First-principles data

Q: What does ωB97X-D3(BJ) give for gaseous Ir(SiH3)(CO)4⁺ (doublet, cation of: tetracarbonyl(silyl)iridium)?
A: The Hirshfeld partial charge on iridium is 0.10 e, the Hirshfeld (stockholder) charge q on the silyl ligand is 0.11 e, the Hirshfeld partial charge on each coordinated CO is 0.19 e, the spin population (Hirshfeld) of the iridium atom is 0.31, the spin population on the SiH3 fragment from Hirshfeld analysis is 0.18 and the spin population of each coordinated CO from Hirshfeld analysis is 0.14.

Q: What does HSE06 on r2SCAN geometries give for 3C-SiC:Ga (F-43m, [Ga] = 1.5×10²¹ cm⁻³, 3.12% of C sites) (periodically repeated neutral dopants, lattice constants fixed at the undoped r2SCAN values, no SOC) (remark: not checked against measurements; the valence band edge is ill-defined)?
A: The theoretical mean energy of the second-lowest majority-spin Ga p level in the gap (above the valence band edge) is 0.950 eV, the theoretical bottom of the second-lowest majority-spin Ga p level in the gap (above the valence band edge) is 0.950 eV, the theoretical top of the second-lowest majority-spin Ga p level in the gap (above the valence band edge) is 0.950 eV, the filling of the second-lowest majority-spin Ga p level in the gap is 100 % and the share on Ga of the second-lowest majority-spin Ga p level in the gap is 28 %.

Task: estimate the r2SCAN+rVV10 result for a free-standing ZrO2 slab (parent phase: polar orthorhombic Pca21, orientation: (111), cation layers: 5) (P ∥ c, 3 H2O(ads) per face and 1 H⁺ transferred (+ face → − face) per 46 Å² cell) (remark: not checked against measurements).
Answer: tensile (+) or compressive (−) surface stress along the cell's 7.17 Å axis 1.15 N/m, surface stress component perpendicular to the 7.17 Å axis (positive in tension) 1.31 N/m and absolute value of the shear surface stress τxy with x parallel to the 7.17 Å lattice vector 0.35 N/m

Q: What does CCSD(T)//ωB97X-D3(BJ) give for gaseous In(allyl) (name: (allyl)indium) (remark: not checked against measurements)?
A: The vertical photodetachment energy of the anion is 0.33 eV.

Q: What does r2SCAN on r2SCAN+rVV10 geometries give for a surface Si atom (bonded to 4 Ni and Si, and to F of the adsorbate; 0.1 Å above the adsorbate-free surface's top heavy atom) beside reacted hexafluorobutadiene (split into C4F5 (on Ni and Si) and F (on Si)) on pristine NiSi(010) in the Pnma setting with b as the smallest lattice parameter (adsorbed at an areal density of 0.89/nm²) (remark: the thin slab distorts; the surface is metastable, as it has a lower form; other products may be lower)?
A: The Bader atomic charge q(Si) in the electronic ground state is 1.25 e and the Si Bader charge (core-hole state, incl. hole charge) is 0.58 e.

Task: estimate the HSE06 on r2SCAN geometries result for an O atom (bonded to 3 Ga at 1.80 to 1.90 Å) in amorphous In-Ga-Zn-O (In:Ga:Zn = 2:3:1) (defect-free, melt-quenched sample 1) (remark: such values missed their lab check; a learned potential made the glass).
Answer: ¹⁷O QCC (C_Q) 5.38 MHz

Q: What does HSE06 ΔSCF on r2SCAN geometries give for an In atom (neighbours O at 2.13, 2.14, 2.18, 2.21, 2.21 and 2.46 Å; nearest metal Zn at 3.22 Å; 2.63 Å from the defect) at interstitial H (charge +1; as a hydroxyl; nearest metals Zn at 2.4 Å, In at 2.6 Å, In at 2.6 Å, Ga at 2.9 Å and Ga at 3.0 Å) in amorphous In-Ga-Zn-O (In:Ga:Zn = 1:2:1) (remark: not checked against measurements; a learned potential made the glass; without the cell's charged background, about 0.2 eV higher per unit of positive charge)?
A: The ΔEB(In 3d) with respect to the pristine-film In average is 0.32 eV.

Task: estimate the PBE0-D3(BJ) result for gaseous YCl.
Answer: electric dipole moment 2.82 D, highest occupied molecular orbital (HOMO) energy -4.81 eV, theoretical H-L gap 2.87 eV, E_ZPVE 2.2 kJ/mol, standard molar entropy S°_m(298 K) 244 J/(mol K) and harmonic wavenumber of the strongest infrared band 372 cm⁻¹

Task: estimate the r2SCAN ΔSCF result for the nearest metal to an H on metal at interstitial H (charge -1) in a-InGaZnO4 cooled at a rate of 3 × 10¹² K/s (remark: not checked against measurements; a learned potential made the glass; without the cell's charged background, about 0.2 eV higher per unit of positive charge; most sites include a lasting rearrangement of the glass; most sites probably have a lower form).
Answer: In 3d XPS binding-energy shift from the element's average in the defect-free film (mean over 7 In-occupied sites) -0.10 eV, min. ΔBE(In 3d) (7 In sites, vs. mean In BE of the defect-free film) -0.35 eV, highest In 3d core-level shift among 7 In sites, relative to the mean In 3d binding energy of the defect-free film 0.55 eV, Zn 2p XPS binding-energy shift from the element's average in the defect-free film (mean over 15 Zn-occupied sites) -0.05 eV, min. ΔBE(Zn 2p) (15 Zn sites, vs. mean Zn BE of the defect-free film) -0.55 eV and highest Zn 2p core-level shift among 15 Zn sites, relative to the mean Zn 2p binding energy of the defect-free film 0.21 eV

Task: estimate the r2SCAN result for an O atom (bonded to 2 Ga and 1 Zn; to 3 Ga and 1 Zn without the defect; 2.16 Å from the defect) at an O vacancy (charge +2; the missing O was bonded to 1 Ga and 2 Zn; nearest metals Ga at 1.8 Å, Zn at 2.6 Å, Zn at 3.0 Å, Zn at 3.3 Å and Zn at 3.5 Å) in amorphous In-Ga-Zn-O (In:Ga:Zn = 1:3:6) (remark: not checked against measurements; a learned potential made the glass; includes a lasting rearrangement of the glass; without the cell's charged background, about 0.2 eV higher per unit of positive charge; with the core hole its sign may differ).
Answer: initial-state O 1s binding energy relative to the average for oxygen in the defect-free film 0.86 eV and change in the atom's initial-state O 1s binding energy on introducing the defect 0.85 eV

Task: estimate the DD-r2SCAN result for the point defect Sc(Hf) in polar orthorhombic hafnium dioxide in No. 29 (lowest-energy structure taken separately for each charge) (remark: not checked against measurements).
Answer: minimum principal component of the elastic dipole tensor, charge state -1, Fermi level at the valence band maximum (positive for expansion) -0.8 eV, intermediate principal component of the defect elastic dipole in charge state -1, Fermi energy at the valence-band maximum, positive for a defect that expands the host 2.4 eV and P1 in the -1 charge state for EF = Ev (elastic dipole principal values ordered P1 ≥ P2 ≥ P3, positive for dilatation of the crystal) 2.9 eV

Q: What does r2SCAN molecular dynamics give for the recoil ejection of H from the surface of rearranged form of amorphous SiO2 with OH (kick along the outward normal to the H atom, which has 1 H-O bond to the surface and is outermost, 1.45 nm² cell at 0 K, one trajectory after a recoil of 7.065 eV) (remark: a learned potential made the glass)?
A: The peak pull-back force F_max(H) is 5.53 eV/Å, the vertical rise Δz of H at maximum force is 0.88 Å, the off-normal flight angle at the point of H escape is 69 deg, the E_kin,∥(H) on clearing the surface is 1.17 eV, the slab kinetic energy at the moment of H escape is 0.10 eV and the largest slab-atom displacement at the moment the ejected H comes clear is 0.20 Å.